| compound | symmetry | method | result |
|---|---|---|---|
| MnCu14Sn | P4/mmm | MACE-MPA-0 (machine-learned potential) | second-order elastic constant C44 72.69 GPa; polycrystalline Poisson's ratio ν (Hill average) 0.351; polycrystalline longitudinal elastic wave velocity vl 4.527 km/s; transverse sound velocity vt of the polycrystalline aggregate 2.169 km/s; Debye temperature ΘD from the average sound velocity 310.4 K |
| In₄HgP₄Te | #160 | r²SCAN | volume 27.4 A^3/atom |